Within LAK on r2SCAN geometries, In2O3:Nb (Ia-3, [Nb] = 4.8×10²⁰ cm⁻³, 1.56% of In sites) (ordered array of neutral impurities, 6 nearest-neighbor O, pure host's r2SCAN lattice, local symmetry 2, spin-orbit coupling neglected) (remark: not checked against measurements) is found to have an average energy of the next-to-lowest Nb d-derived level within the conduction band, referenced to the valence-band maximum of 4.31 eV, a lower edge of the second-lowest Nb d resonance in the conduction band relative to the valence band maximum of 4.11 eV, an upper edge of the second-lowest niobium d level in the conduction band above the valence-band maximum of 4.42 eV, a percent occupancy of the second-lowest Nb d resonant level in the conduction band of 0.0 % and a share on Nb of the second-lowest Nb d level in the conduction band of 50 %.